perovskite LaLuO3, (110) film at 0% biaxial strain, space group P-1
functional: r2SCAN+rVV10
remark: not checked against measurements; 4f levels left out
fraction of O character at the top of the valence band: 0.89
fraction of Lu character at the top of the valence band: 0.07
La contribution to the conduction band minimum: 0.69
Lu contribution to the conduction band minimum: 0.28

anatase TiO2 co-doped with 2 Zn and 4 Sb on Ti sites per 12 formula units, lowest arrangement found, stress-free, space group Cc
functional: r2SCAN+rVV10
remark: not checked against measurements
fraction of O character at the top of the valence band: 0.83
fraction of Zn character at the top of the valence band: 0.13
Ti contribution to the conduction band minimum: 0.89
O contribution to the conduction band minimum: 0.10

periodic (111) heterostructure of alternating B1-phase SrO and BaO layers, 3 and 1 cation planes in turn, stress-free, space group R-3m
functional: r2SCAN+rVV10
remark: not checked against measurements
fraction of O character at the top of the valence band: 0.92
fraction of Sr character at the top of the valence band: 0.05
Sr contribution to the conduction band minimum: 0.54
Ba contribution to the conduction band minimum: 0.38
O contribution to the conduction band minimum: 0.08

perovskite-type CaTiO3 in which barium replaces 6 of the calcium atoms and zirconium replaces 6 of the titanium atoms in 8 formula units, one quasi-random cell, stress-free, space group P1
functional: r2SCAN+rVV10
remark: not checked against measurements
fraction of O character at the top of the valence band: 0.98
Ti contribution to the conduction band minimum: 0.61
Zr contribution to the conduction band minimum: 0.28
O contribution to the conduction band minimum: 0.06